DFT-HSE06 gives a (11-20)-oriented surface of potassium rhodium fluoride (KRhF<sub>6</sub>) (space group R-3) (3.7 Å film) a conduction band minimum below the vacuum level of 7.17 eV.
DFT-HSE06 gives Cd<sub>2</sub>SnS<sub>2</sub>Se(11-20) surface (space group P3m1) (7.9 Å film) a conduction band minimum below the vacuum level of 3.64 eV.
DFT-HSE06 gives PuOCl(1 0 0) surface (space group P4/nmm) (7.9 Å film) (remark: doubtful) a conduction band minimum below the vacuum level of 1.95 eV.
DFT-r2SCAN predicts that Zn<sub>5</sub>S<sub>4</sub>Te(1 0 0) surface (space group I-4) (17.4 Å film) has a conduction band minimum below the vacuum level of 3.89 eV.